With rVV10, we obtain for a neutral S vacancy (next to 3 Mo) in MoS2Te2Zr (P3m1) (24-atom cell, from the pure elements) a defect formation energy of 3.4 eV.
Calculations on a neutral Zn vacancy (site 3 of 3) in Al3CuLa2Zn4 (P-4m2) (30-atom cell, from the pure elements) with BLYP (remark: doubtful: it includes the strain energy of another functional's geometry) yield a defect formation energy of 1.2 eV.
Calculations on a neutral Y vacancy in LaPSY (R3m) (52-atom cell, from the pure elements) with rev-vdW-DF2 (remark: doubtful: it includes the strain energy of another functional's geometry) yield a defect formation energy of 4.0 eV.
Calculations on a neutral Pt-on-In antisite in Pt3In (P63/mmc) (24-atom cell, In-rich) with PET-OMat-S (machine-learned potential) yield a defect formation energy of 2.1 eV.
Calculations on a neutral Ti interstitial defect in Ta2O5 (tantala) (Cmmm) (28-atom cell, from the pure elements) with hybrid DFT (HSE06) (remark: doubtful: it includes the strain energy of another functional's geometry) yield a defect formation energy of 0.6 eV.
Calculations on a neutral La vacancy (20-fold site) in La3Pt7Ag2 (C2/m) (36-atom cell, from the pure elements) with rev-vdW-DF2 (remark: doubtful: it includes the strain energy of another functional's geometry) yield a defect formation energy of 3.2 eV.
With hybrid DFT (HSE06), we obtain for a neutral Zr vacancy in ScZn3Zr2 (P4/mmm) (24-atom cell, from the pure elements) (remark: doubtful: it includes the strain energy of another functional's geometry) a defect formation energy of 2.2 eV.
With DFT-PBEsol, we obtain for a neutral Ni vacancy (13-fold site) in Ni5As2 (C2/c) (28-atom cell, Ni-rich) a defect formation energy of 0.5 eV.
With hybrid DFT (HSE06), we obtain for a neutral Cr vacancy in AlCrF6 (P-31c) (48-atom cell, from the pure elements) (remark: doubtful: it includes the strain energy of another functional's geometry) a defect formation energy of 16.6 eV.
Calculations on a neutral Au vacancy (site 2 of 2) in Au2Ti3Zr3 (Pmm2) (32-atom cell, from the pure elements) with hybrid DFT (HSE06) (remark: doubtful: it includes the strain energy of another functional's geometry) yield a defect formation energy of 4.3 eV.
Calculations on a neutral H interstitial defect in Ge5Te6 (C2/m) (33-atom cell, Ge-rich) with PET-MAD-S 1.6 (machine-learned potential) (remark: doubtful: it includes the strain energy of another functional's geometry) yield a defect formation energy of 0.4 eV.
With hybrid DFT (HSE06), we obtain for a neutral H interstitial defect in AlIn5 (Cmmm) (36-atom cell, In-rich) (remark: doubtful: it includes the strain energy of another functional's geometry) a defect formation energy of 0.7 eV.
Calculations on a neutral Ni vacancy (5-fold site) in Ni2HfGe2 (P4/nmm) (40-atom cell, from the pure elements) with DFT (r2SCAN) yield a defect formation energy of 1.2 eV.
Calculations on neutral Cu on the Au site in Au2CuPd5 (I4/mmm) (32-atom cell, from the pure elements) with SOGGA (remark: doubtful: it includes the strain energy of another functional's geometry) yield a defect formation energy of 0.3 eV.
Calculations on a neutral Mo vacancy (site 3 of 4) in Mo4C3 (R3m) (28-atom cell, Mo-rich) with DFT (r2SCAN) yield a defect formation energy of 2.4 eV.
Calculations on a neutral Te-on-Se antisite (next to 1 Mg and 3 Zn) in MgZn3Se3Te (P3m1) (32-atom cell, from the pure elements) with optB88-vdW (remark: doubtful: it includes the strain energy of another functional's geometry) yield a defect formation energy of 0.6 eV.
With r²SCAN+D3(BJ), we obtain for a neutral S vacancy (site 5 of 6) in S6Se4Sn5 (P3m1) (45-atom cell, from the pure elements) a defect formation energy of 1.8 eV.
With MACE-MPA-0 (machine-learned potential), we obtain for a neutral Cu vacancy (next to 4 Cu, 4 Pd and 4 Pt) in Pt2PdCu3 (P4/mmm) (54-atom cell, from the pure elements) a defect formation energy of 1.4 eV.
With hybrid DFT (HSE06), we obtain for a neutral S vacancy in Cs2Pt3S4 (Fmmm) (36-atom cell, from the pure elements) a defect formation energy of 2.6 eV.
With PBEsol+D3(BJ), we obtain for a neutral Se vacancy (site 1 of 5) in AlGa7S3Se5 (P3m1) (48-atom cell, from the pure elements) (remark: doubtful: it includes the strain energy of another functional's geometry) a defect formation energy of 3.3 eV.
With hybrid DFT (HSE06), we obtain for neutral interstitial Si in In3NiSi2Y3 (P31m) (27-atom cell, from the pure elements) (remark: doubtful: it includes the strain energy of another functional's geometry) a defect formation energy of 2.6 eV.
With PET-MAD-S 1.6 (machine-learned potential), we obtain for neutral Sn on the Si site (site 2 of 4) in Ge2SiSn (Cm) (32-atom cell, from the pure elements) a defect formation energy of 0.1 eV.
Calculations on neutral Au on the Ge site (site 1 of 3) in AuCa2Cu3Ge4 (P-4m2) (30-atom cell, from the pure elements) with r²SCAN+SOC (remark: doubtful: it includes the strain energy of another functional's geometry) yield a defect formation energy of -0.1 eV.
With PET-OMat-S+D3(BJ) (machine-learned potential), we obtain for a neutral N vacancy (next to 1 Al, 4 Sc and 1 Y) in AlN8Sc4Y3 (P2) (32-atom cell, from the pure elements) a defect formation energy of 3.6 eV.